First-principles data

We ran PBEsol on HSE06 geometries on the F_O–Al_Zr pair in monoclinic zirconia (charge +1, spin 1/2, on the O site with 3 Zr at a mean 2.09 Å, about C1 symmetry, nucleus: O with 3 Zr at 2.13 to 2.24 Å and 1 O at 2.38 Å, with the most spin) (remark: a lower, rearranged state exists) and found that its ¹⁷O isotropic hyperfine coupling constant is -29.8 MHz, its ¹⁷O dipolar hyperfine coupling T (A∥ = a_iso + 2T) is -80.5 MHz, its electric quadrupole interaction constant eQV_zz/h of O-17 is -7.68 MHz and its site spin magnetisation (Voronoi-cell integration) is 0.528 electrons.
We ran ωB97M-V/SMD//B3LYP-D4 on the aqueous oxidation of the Ge-Ge bond of GeH3-GeH3 (a cluster model of germanium) by H2O2 with F⁻ (3 further explicit waters, etchant at 1 mol/L, its parts already together, one-step oxidation) (remark: this method missed its lab check) and found that its electronic energy ΔE of the prereaction complex referenced to the free reactants is -20.5 kJ/mol, its electronic energy of the transition state relative to the separated reactants (2 Ge-O bonds form, Ge-Ge breaks, O-O breaks and H transfer) is 120.3 kJ/mol and its ΔEel(separated reactants → product complex) is -374.3 kJ/mol.
We ran r2SCAN+rVV10 on monoclinic (P21/c) HfO2 with Se on 3.12% of the anion sites (stress-free, Hf32O62Se2 cell) and found that its average Z*_Born(Hf) is 5.16 e, its average Z*_Born(O) is -2.61 e and its average Z*_Born(Se) is -1.73 e.
When the aqueous equilibrium [Au(C2H8NO)(OH)(H2O)2]³⁺ ⇌ [Au(C2H6NO)(H2O)2]²⁺ + H2O + H⁺ (ligand, in any protonation state: ethanolamine) is calculated with ωB97M-V/C-PCM//B3LYP-D4 with no outer waters and a literature proton hydration energy (remark: the same calculation in ωB97M-V/SMD missed its lab check; a structure keeps a stray imaginary mode), the pK_a at 25 °C is -22.8.
We ran RPBE on r2SCAN geometries on sodium diffusing by the vacancy mechanism in cubic trinickel silicide (#221) (on Ni's site, paired with a vacancy of Ni, rich limits set by the pure elements or spontaneous vacancies, ignoring other compounds) (remark: the same calculation in r2SCAN missed its lab check; an upper bound; diffusion in real samples may be far faster) and found that its activation energy for diffusion including vacancy formation in the nickel-rich limit is 2.09 eV and its activation energy for diffusion including vacancy formation in the silicon-rich limit is 1.53 eV.
We ran r2SCAN molecular dynamics on the recoil ejection of HfS4 from the surface of reconstructed m-HfO2(001) (initially bare) with 8.5 O→S substitutions per nm² (kick along the outward normal to the group HfS4 as a whole with ligands that it shared with its neighbours, which has 2 Hf-O and 7 S-Hf bonds to the surface and whose Hf lies 1.38 Å below the highest atom, 1.06 nm² cell at 0 K, one trajectory after a recoil of 17.59 eV, the departing fragment being the kicked atoms with any ligands that hung on them, less any that have broken away) and found that its restoring force on the departing fragment at 173.79 fs is 1.25 eV/Å, its restoring force on the departing fragment at 194.79 fs is 0.89 eV/Å, its restoring force on the departing fragment at 242.64 fs is 0.69 eV/Å and its restoring force on the departing fragment at 296.81 fs is 0.24 eV/Å.
When the reaction Ru(MeCp)2* → Ru(MeCp)* + (MeCp)* on Ru(0001) precovered with 7.5 NH per nm² (1.59 nm² cell) is calculated with RPBE//rev-vdW-DF2 (remark: the layer has a lower arrangement that the search missed; DFT didn't follow the whole path; the reactant is unbound in this method, so this means little), the forward activation barrier from the adsorbed reactant is 3.07 eV.
When Ga_P substitutional defect at a 30° Shockley partial with B core in cubic boron phosphide (#216) (Burgers vector 1/6⟨112⟩, line along ⟨110⟩, glide plane (111), core structure: glide set, with its core atoms paired along the line, one defect per 12.8 Å of line) is calculated with r²SCAN (remark: this method missed its lab check in Si), the dislocation binding energy for a Fermi level 0.15 eV above the valence band maximum, positive if attractive is 1.19 eV and the dislocation binding energy for a Fermi level 1.15 eV above the valence band maximum, positive if attractive is 0.41 eV.